DFT results

tetragonal PTO (P4mm, No. 99), Mo on the Ti site by r2SCAN (remark: the spin is unsure) -> unpaired-spin count for q = +2 0.0, unpaired-spin count for q = +1 1, unpaired-spin count for q = 0 2, Mo local moment for q = +1 (PAW sphere) 0.72 μ_B, Mo local moment for q = 0 (PAW sphere) 1.40 μ_B